(In, Li) co-doped anatase TiO₂ (1 In_Ti + 1 Li_i in 16 f.u.) (configuration: lowest-energy found, stress: none, space group: Pm) was studied in r2SCAN+rVV10 (remark: not checked against measurements), where its length of the shortest cell axis equals 3.800 Å, its median of the lattice constants a, b and c equals 3.815 Å, its longest cell parameter equals 9.573 Å, its cell volume per formula unit equals 34.70 Å³ and its Δr_max from ideal atomic positions equals 0.30 Å. the α-PbO₂ phase of TiO₂ with 1 Pb substituting for Ti and 2 F for O per 16-formula-unit cell (energetically preferred among sampled configurations, mechanically free, P1 structure) was studied in r2SCAN+rVV10 (remark: not checked against measurements; the α-PbO2-type cell is partly reconstructed; the α-PbO2-type cell's phonons weren't tested), where its length of the shortest cell axis equals 4.597 Å, its median of the lattice constants a, b and c equals 4.988 Å, its longest cell parameter equals 5.546 Å, its cell volume per formula unit equals 31.78 Å³ and its Δr_max from ideal atomic positions equals 0.55 Å.